Calculated properties

dissociation of adsorbed MoO₂I₂ into adsorbed MoO₂I and I on NH-precovered Mo(321) (12.6 NH per nm²), 1.11 nm² cell by harmonic transition-state theory on RPBE//rev-vdW-DF2 (remark: may be too fast, as any rise to the separated fragments isn't counted) => log10 of the reactive sticking coefficient at 300 °C, neglecting site blocking by the layer 0.0
the reaction HCOOH* → CHOH* + O* on Ru(0001) precovered with 1.3 (Cp) per nm², 1.59 nm² cell by harmonic transition-state theory on r²SCAN+rVV10//rev-vdW-DF2 (remark: the same calculation in rev-vdW-DF2 missed its lab check on clean surfaces' barriers; any barrier to entering the layer is left out) => log10 of the reactive sticking coefficient at 300 °C, neglecting site blocking by the layer -2.8